First-principles data

- InGaSTe, substitutional cobalt impurity at the gallium site (Co_Ga) in a sheet, 1 out of 9: HSE06 hybrid DFT (remark: doubtful: the k-mesh, or the interpolation on it, may be too coarse) calculated width of the largest electronic gap close to E_F 0.528 eV
- gallium aluminum antimonide GaAl5Sb6 (R3, #146), neutral gallium-on-aluminum antisite (Ga_Al) (site 2 of 3), 48-atom supercell: r2SCAN meta-GGA calculated width of the largest electronic gap close to E_F 1.034 eV, calculated occupied-unoccupied gap 1.034 eV
- SiO2 (P6322), H substituting for O (site 1 of 2), 1 in 24: evGW0@r2SCAN (remark: doubtful) calculated width of the largest electronic gap close to E_F 4.692 eV; vs observed: undoped SiO2 (quartz, P3121): band gap = 9.0 eV (approximate)
- AgNCO (P21/m), Re substituting for Ag, 1 in 8: HSE06 hybrid DFT (remark: doubtful: it includes the strain energy of another functional's geometry) ΔE_sub 3.47 eV
- intermetallic RuPt (R-3m, #166): OFR2 (remark: doubtful: it includes the strain energy of another functional's geometry) ΔH_f 0.09 eV/atom
- LaPt4Ge12 (Im-3), neutral Pt interstitial, 34-atom cell: rev-vdW-DF2 density of states N(E) averaged over approximately E_F ± 0.4 eV 0.351 states/eV per atom
- NbTeBr3 (P2/c, #13): HSE06+SOC calculated width of the largest electronic gap close to E_F 1.573 eV, calculated occupied-unoccupied gap 1.573 eV
- intermetallic Ca2Ag4Zn3Al (C222, #21), substitutional gallium impurity at the zinc site (Ga_Zn) (8-fold site), 1 out of 9: r2SCAN meta-GGA ΔE_sub -0.27 eV
- sodium chromium selenide NaCrSe2 (P-3m1, #164), substitutional cobalt impurity at the chromium site (Co_Cr), 1 out of 9: r2SCAN meta-GGA total spin moment per cell 24 Bohr magnetons, maximum atom-resolved spin moment 3.075 Bohr magnetons
- TaNb3W3Mo (R3m), Hf substituting for Ta, 1 in 4: r2SCAN meta-GGA lattice parameter along the a axis 4.562 Å, unit-cell edge length c 22.44 Å, average bond length at the dopant site (14 nearest neighbors) 3.008 Å, atomic volume change ΔΩ/Ω_0 0.520 %
- lutetium tantalum oxide Lu3TaO7 (C2221, #20), substitutional lead impurity at the lutetium site (Pb_Lu) (7-fold site), 1 out of 12: DFT (PBEsol) ΔE_sub 7.26 eV
- zirconium titanium nitride ZrTi2N3 (P-3m1, #164), substitutional lead impurity at the zirconium site (Pb_Zr), 1 out of 8: rVV10 density of states N(E) averaged over approximately E_F ± 0.4 eV 0.405 states/eV per atom